Computed values

crystal & system & theory & remark & result \\
\hline
dried amorphous SiO$_2$ surface exposing strained Si sites (free OH density 1.4 nm⁻²) & reaction O-H* + RuCp2 → O-Ru(C5H5)* + CpH (RuCp2 = bis(cyclopentadienyl)ruthenium), 1.45 nm² of surface per supercell & r2SCAN+rVV10 & one patch of a glass that a learned potential made; the slab has a lower form & H–C separation at the saddle point for the bond that forms 1.16 angstrom; Ru–O separation at the saddle point for the bond that forms 2.82 angstrom; O–H separation at the saddle point for the bond that breaks 1.68 angstrom; lower bound on the imaginary frequency along the reaction coordinate at the transition state 267 cm^-1 \\
TiN(111), with a full layer of O in the places of the next N, and H on one O in three, carrying the product of O-H* + Ru(dmbd)(CO)3 → O-Ru(CO)3(dmbd·H)* & reaction Ru(CO)3(dmbd·H)* + H2 → RuH(CO)3* + dmbd·H2, 0.93 nm² of surface per supercell & r2SCAN+rVV10 & the reference surface relaxed to a lower form & H–C separation at the saddle point for the bond that forms 1.58 angstrom; Ru–H separation at the saddle point for the bond that forms 1.73 angstrom; H-H separation in the transition state, bond broken in the reaction 1.01 angstrom; lower bound on the imaginary frequency along the reaction coordinate at the transition state 846 cm^-1 \\
disordered RuO2 layer on Ru(0001), with 3.8 OH per nm² (a model of ruthenium's native oxide) & reaction O-H* + AlMe3 → O-AlMe2* + CH4 (AlMe3 = trimethylaluminium), 1.57 nm² cell & r2SCAN+rVV10 & one patch of a glass that a learned potential made; the reference surface relaxed to a lower form & H–C separation at the saddle point for the bond that forms 1.40 angstrom; Al–O separation at the saddle point for the bond that forms 1.81 angstrom; O–H separation at the saddle point for the bond that breaks 1.23 angstrom; Al–C separation at the saddle point for the bond that breaks 2.13 angstrom; lower bound on the imaginary frequency along the reaction coordinate at the transition state 1110 cm^-1 \\
Pt(111) (clean surface) & reaction C4H7O* + H2O → butanal + OH* at a full inhibitor layer of butanal (bound by butanal → C4H7O* + ½ H2; 5.4 per nm²), 1.67 nm² of surface per supercell & r2SCAN+rVV10 & - & H–C separation at the saddle point for the bond that forms 1.32 angstrom; O–H separation at the saddle point for the bond that breaks 1.74 angstrom; C–Pt separation at the saddle point for the bond that breaks 2.30 angstrom; lower bound on the imaginary frequency along the reaction coordinate at the transition state 293 cm^-1; ZPE correction to E$_{TS}$ (reference: separated reactants) -0.04 eV \\
bare Ru(0001) & reaction C8H20NSi* + H2O → SiMe2(nBu)(NMe2) + OH* at a full inhibitor layer of butyl(dimethylamino)dimethylsilane (bound by SiMe2(nBu)(NMe2) → SiC8H20N* + ½ H2; 1.9 per nm²), 1.57 nm² cell & r2SCAN+rVV10 & - & H–C separation at the saddle point for the bond that forms 1.37 angstrom; O–H separation at the saddle point for the bond that breaks 1.29 angstrom; smallest of the 3 scissile carbon–ruthenium bond distances at the transition state 2.45 angstrom; longest of the 3 scissile C–Ru bond lengths in the TS geometry 3.33 angstrom; N–Ru separation at the saddle point for the bond that breaks 2.34 angstrom; lower bound on the imaginary frequency along the reaction coordinate at the transition state 1337 cm^-1 \\
Si$_{0.5}$Ge$_{0.5}$(100) with OH on each dimer's Si and H on its Ge, on alternate sides of the row & reaction O-H* + Ru(EtCp)2 → O-Ru(EtCp)* + EtCpH (Ru(EtCp)2 = bis(ethylcyclopentadienyl)ruthenium), 1.22 nm² of surface per supercell & r2SCAN+rVV10 & one random arrangement of the alloy & H–C separation at the saddle point for the bond that forms 1.14 angstrom; Ru–O separation at the saddle point for the bond that forms 2.85 angstrom; O–H separation at the saddle point for the bond that breaks 1.75 angstrom; smallest of the 5 scissile ruthenium–carbon bond distances at the transition state 2.19 angstrom; longest of the 5 scissile Ru–C bond lengths in the TS geometry 2.42 angstrom; lower bound on the imaginary frequency along the reaction coordinate at the transition state 266 cm^-1 \\